KNaIrCl₆ [P3̄1c, no. 163] / r2SCAN+rVV10 / theoretical band gap with SOC 0.50 eV